DFT results

Compound	Symmetry	Case	Functional	Remark	Result
Sn2Si4C5Ge	P3m1	-	r2SCAN	-	DOS near E_F (about ±0.4 eV) 0.111 states/eV per atom
As	Cmce	at 2 GPa	r²SCAN+rVV10	-	DOS near E_F (about ±0.4 eV) 0.106 states/eV per atom
orthorhombic TiNiSi	Pnma	+1% biaxial strain in the (001) plane	PBEsol	-	DOS near E_F (about ±0.4 eV) 0.547 states/eV per atom; E_strain 2.703 meV/atom; average in-plane normal stress (+ tensile, − compressive) 3.330 GPa
Ti3AlC2	P63/mmc	-1% biaxial strain in the (0001) plane	PBEsol	-	DOS near E_F (about ±0.4 eV) 0.326 states/eV per atom; E_strain 3.360 meV/atom; average in-plane normal stress (+ tensile, − compressive) -4.326 GPa
Pt2S2SeTe	P3m1	-	LDA	doubtful	DOS near E_F (about ±0.4 eV) 0.592 states/eV per atom
Ru2IrCo	P3m1	-	r2SCAN	-	DOS near E_F (about ±0.4 eV) 0.906 states/eV per atom; spin polarization near E_F -13.52 %; maximum site-projected spin moment 2.100 Bohr magnetons
WS3	Imma	-	PBEsol	-	DOS near E_F (about ±0.4 eV) 0.541 states/eV per atom
Pd2Co7Sn3	P3m1	-	PBEsol	-	DOS near E_F (about ±0.4 eV) 1.204 states/eV per atom; spin polarization near E_F -62.41 %; maximum site-projected spin moment 1.661 Bohr magnetons
Ca3CdCu2O6	P2/m	-	r2SCAN	-	DOS near E_F (about ±0.4 eV) 0.132 states/eV per atom
Gd2EuO3	Imm2	+3% uniaxial strain along [100]	PBE	-	DOS near E_F (about ±0.4 eV) 0.683 states/eV per atom; maximum site-projected spin moment 6.589 Bohr magnetons; E_strain 5.377 meV/atom; longitudinal stress in uniaxial tension (+) or compression (−) 2.907 GPa
CoNi3Si8	Pm-3m	-	LDA	doubtful	DOS near E_F (about ±0.4 eV) 0.172 states/eV per atom
Ni5Cu3In4	P3m1	-	LDA	-	DOS near E_F (about ±0.4 eV) 0.546 states/eV per atom
Fe2PtCo9	P4/mmm	-	LDA	doubtful	DOS near E_F (about ±0.4 eV) 1.491 states/eV per atom; spin polarization near E_F -13.46 %; maximum site-projected spin moment 2.098 Bohr magnetons
ScBa2Cu3O7	Pmmm	at 2 GPa	r2SCAN	doubtful	DOS near E_F (about ±0.4 eV) 0.214 states/eV per atom
HfWSe4	Pc	-	PBE	-	DOS near E_F (about ±0.4 eV) 0.500 states/eV per atom
RuCo2NiSi8	P4/mmm	at 8 GPa	r2SCAN	-	DOS near E_F (about ±0.4 eV) 0.311 states/eV per atom
CoAuAg2	Pmm2	spins ferromagnetic	r2SCAN	-	DOS near E_F (about ±0.4 eV) 0.440 states/eV per atom; spin polarization near E_F -39.18 %; maximum site-projected spin moment 2.088 Bohr magnetons
PtNiGe	Pm	+1.6% biaxial strain in the (010) plane, other dimensions held	PBE	-	DOS near E_F (about ±0.4 eV) 0.316 states/eV per atom; E_strain 6.900 meV/atom; average in-plane normal stress (+ tensile, − compressive) 4.738 GPa
Au5CoSn6	P-3m1	-	vdW-DF	-	DOS near E_F (about ±0.4 eV) 0.538 states/eV per atom
SnMoTe4	P21/m	at 1 GPa	LDA	-	DOS near E_F (about ±0.4 eV) 0.613 states/eV per atom
ZrTiSn2S8	P2/m	on the lattice of ZrTiSn2Se8	PBEsol	-	DOS near E_F (about ±0.4 eV) 0.206 states/eV per atom
PbTiCl6	Pmma	-	LDA	-	DOS near E_F (about ±0.4 eV) 0.645 states/eV per atom; spin polarization near E_F 15.74 %; maximum site-projected spin moment 0.231 Bohr magnetons
GaB5N4P2	Amm2	-	r²SCAN+rVV10	-	DOS near E_F (about ±0.4 eV) 0.111 states/eV per atom
TaMo2ReS8	P-6m2	-	PBE+D3(BJ)	-	DOS near E_F (about ±0.4 eV) 0.392 states/eV per atom